Calculated properties

formula; case; theory; remark; change in standard Gibbs free energy at 25 °C [kJ/mol]
aqueous conversion of [Fe(C4H5NO4)(H2O)3]⁺ (distorted octahedral, sextet, ligand bound by 1 amine N and 2 carboxyl O) to [Fe(C4H5NO4)(H2O)3]⁺ (octahedral, sextet, ligand bound by 1 amine N and 2 carboxyl O); ligand, in any protonation state: iminodiacetate; ωB97M-V/SMD//B3LYP-D4 with no outer waters; not checked against measurements; -0.3
aqueous conversion of [Ru(NH3)2(H2O)4]⁴⁺ (octahedral, triplet) to [Ru(NH3)2(H2O)5]⁴⁺ (capped trigonal prismatic, singlet); balanced by liquid water; LC-ωPBE-D3(BJ)/SMD//B3LYP-D4 with no outer waters; not checked against measurements; 61.7
the aqueous conversion of [Ce(C3H2O4)(OH)(H2O)4]⁺ (distorted pentagonal bipyramidal, singlet, ligand bound by 2 carboxyl O) to [Ce(C3H3O4)(OH)2(H2O)5]⁺ (dodecahedral, singlet, ligand bound by 1 carboxyl O, protonated at carboxyl O); "balanced by liquid water; ligand, in any protonation state: malonate"; PBE0-D3(BJ)/SMD//B3LYP-D4 with no outer waters; not checked against measurements; 28.2
aqueous conversion of [Pb(CH2N5)2(H2O)3] (roughly square pyramidal, singlet, ligand bound by 2 ring N) to [Pb(CH2N5)(CH3N5)(OH)] (trigonal pyramidal, singlet, ligand bound by 2 ring N, protonated at ring N); "balanced by liquid water; ligand, in any protonation state: 5-aminotetrazolate"; PBE0-D3(BJ)/SMD//B3LYP-D4 with no outer waters; not checked against measurements; -4.1
aqueous conversion of [La(C2H3O2)2(H2O)5]⁺ (capped square antiprismatic, singlet, ligand bound by 4 carboxyl O) to [La(C2H3O2)2(H2O)6]⁺ (capped square antiprismatic, singlet, ligand bound by 3 carboxyl O); "balanced by liquid water; ligand, in any protonation state: acetate"; ωB97M-V/SMD//B3LYP-D4 with 12 explicit outer waters and a learned potential's vibrations; "not checked against measurements; unsure by about 10 kJ/mol"; 0.0
the aqueous conversion of [WO2(C2H4O2)(OH)(H2O)]⁻ (octahedral, singlet, ligand bound by 2 alcohol O) to [WO2(C2H4O2)(OH)]⁻ (trigonal bipyramidal, singlet, ligand bound by 2 alcohol O); "balanced by liquid water; ligand, in any protonation state: ethylene glycol"; ωB97M-V/SMD//B3LYP-D4 with 12 explicit outer waters and a learned potential's vibrations; "not checked against measurements; unsure by about 10 kJ/mol"; 13.0
aqueous conversion of [Ag(C2HO4)(H2O)2] (distorted T-shaped, singlet, ligand bound by 1 carboxyl O, protonated at carboxyl O) to [Ag(C2HO4)(H2O)] (T-shaped, singlet, ligand bound by 2 carboxyl O, protonated at carboxyl O); "balanced by liquid water; ligand, in any protonation state: oxalate"; r²SCAN-D4/SMD//B3LYP-D4 with no outer waters; not checked against measurements; -1.3
aqueous conversion of [Ce(C5HF6O2)(H2O)6]²⁺ (square antiprismatic, doublet, ligand bound by 2 carbonyl O) to [Ce(C5HF6O2)(H2O)7]²⁺ (capped square antiprismatic, doublet, ligand bound by 2 carbonyl O); "balanced by liquid water; ligand, in any protonation state: hexafluoroacetylacetonate"; LC-ωPBE-D3(BJ)/SMD//B3LYP-D4 with no outer waters; not checked against measurements; 6.7